First-principles data

amorphous indium gallium oxide with an atomic In:Ga ratio of 3:1, In atom (bonded to 5 O; to 6 O without the defect; 3.32 Å from the defect) at interstitial H (charge -1; as a hydroxyl; nearest metals Ga at 2.3 Å, In at 2.6 Å, In at 2.8 Å, Ga at 3.0 Å and In at 3.3 Å) | r2SCAN (remark: such values missed their lab check, which had only other elements; a learned potential made the glass; the structure isn't a minimum in HSE06; it may ionize in a larger cell; metals trap two of the electrons, and in HSE06 such forms are almost never as stable as charge +1; includes a lasting rearrangement of the glass) | ¹¹⁵In NQCC (C_Q) 297 MHz | EFG tensor asymmetry 0.37
O vacancy near the interface of monoclinic ZrO$_2$(001) on amorphous SiO$_2$, a-SiO$_2$ side, 0.6 Å from interface 2, local coordination 1 Si + 1 Zr | r2SCAN (remark: one site in one model; shallow levels aren't counted) | stable charge state with the Fermi level at the VBM of monoclinic ZrO$_2$ 2 e | lowest-energy charge state with E$_F$ at the CBM of monoclinic ZrO$_2$ -1 e
short-circuited IrO$_2$(100)/Hf$_{0.5}$Zr$_{0.5}$O$_2$(001)/IrO$_2$(100) capacitor with a polar Pca2_1 film and O-terminated electrodes, 8 cation planes thick, ordered alloy, rutile IrO2 strained to fit the film, abrupt single-domain model, polarization counted from cubic fluorite, with 1/2 O added for each outermost cation at its top interface, polarized toward the top interface | RPBE on r2SCAN+rVV10 geometries (remark: the same calculation in HSE06 missed its lab check; an electrode reconstructed) | Schottky barrier for electrons Φ$_{Bn}$ (P away from the contact) 3.32 eV | conduction-band offset from the electrode Fermi level (P toward the interface) 4.01 eV | hole injection barrier at the electrode from which the polarization points away 0.88 eV | depth of the valence-band maximum below the electrode Fermi level (P toward the interface) 0.19 eV
aqueous cleavage of the Si-O bond of Si(OSiH$_3$)$_3$-OH (a cluster model of SiO$_2$) by water (helped by acetic acid), 3 additional explicit water molecules, 1 M etchant, associative mechanism | ωB97M-V/C-PCM//B3LYP-D4 (remark: this method missed its lab check; the change with temperature is unreliable) | per-bond log10 TST rate (rate in s⁻¹) for 1 M etchant at T = 80 °C 0.2
adsorbate-free Cu(110), etch step CH3F(g) → CH3 (on 2 Cu) + F (on 2 Cu) (CH3F breaking its C-F bond), cell area 1.08 nm² | RPBE//r2SCAN+rVV10 (remark: not checked against measurements) | adsorption energy of the unreacted molecule (negative = exothermic) 0.17 eV | ΔE from the separated reactants to the product -0.30 eV | ΔE of the same dissociation (separated reactants → most stable product found, not necessarily bonded as written) -0.52 eV
missing oxygen atom in amorphous In-Zn oxide with an In-to-Zn atomic ratio of 1:2, structure 5, 156 atoms per cell | DD-PBE0 (remark: a learned potential made the glass; not checked against measurements) | E$_{CBM}$ − ε(+2/0), each charge state in its own ground-state site -0.10 eV
SiH$_2$Cl$_2$* → SiHCl$_2$* + H* on TaSi$_2$(10$\bar{1}$2), Si-terminated, 7.9 CH$_3$O nm⁻² precoverage, A = 1.53 nm² | rev-vdW-DF2 (remark: this method missed its lab check on clean surfaces' barriers; the layer has a lower arrangement that the search missed; the surface itself rearranges; counts from the reactant's rearranged layer; the top may be too high, as its layer is in a higher form than the reactant's; the search may have missed a lower arrangement of the layer; may include a further rebuilding of the surface; the barrier may be too low, as DFT didn't follow the whole path) | apparent activation energy relative to the gas-phase reactant 0.42 eV
In-Ga-Zn oxide (amorphous, 10:1:1 metal atomic ratio), O atom (bonded to 3 In at 2.05 to 2.12 Å), quenched, defect-free, sample ID 6 | HSE06 on r2SCAN geometries (remark: such values missed their lab check; a learned potential made the glass) | ¹⁷O quadrupolar coupling constant C_Q 4.67 MHz